First-principles data

Au (Fm-3m), W on Au's site by DFT-PBEsol (remark: this method missed its lab check) -> change in defect formation energy at -1.5% volumetric strain under hydrostatic deformation -18 meV, change in defect formation energy at +1.5% volumetric strain under hydrostatic deformation 18 meV, ΔEf at -2% biaxial strain in the (111) plane -84 meV, ΔEf at +2% biaxial strain in the (111) plane -38 meV, ΔEf at -1% strain under uniaxial stress along [100] -5 meV, ΔEf at +1% strain under uniaxial stress along [100] -5 meV
β-silicon nitride (P6_3/m), Mn-for-Si substitution (Mn_{Si}), in its lowest form at each charge by DFT-HSE06 (remark: the supercell may bias an open shell's anisotropy; not checked against measurements) -> formation energy relative to the unstrained crystal at -1.5% hydrostatic volume strain, defect charge 0 103 meV, formation energy relative to the unstrained crystal at +1.5% hydrostatic volume strain, defect charge 0 -103 meV, change in defect formation energy at -2% biaxial strain in the (001) plane for charge state 0 9 meV, strain-induced shift in formation energy for the lowest-energy defect orientation, uniaxial stress along [100], -1% strain, q = 0 -3 meV, strain-induced shift in formation energy for the lowest-energy defect orientation, uniaxial stress along [100], +1% strain, q = 0 -20 meV